Calculated properties

When a Cl atom (bonded to Ta, and to Hf of the surface) of intact adsorbed TaCl5 on amorphous HfO2 with 6.7 OH per nm² (coverage 0.84 per nm²) is calculated with HSE06 ΔSCF on r2SCAN+rVV10 geometries (remark: not checked against measurements; one small patch, and a learned potential made the glass; a bond of the surface opens), the Cl 2p3/2 binding energy shift with respect to the mean Cl bonded to Ta in the free TaCl₅ molecule (5 atoms) is -2.62 eV.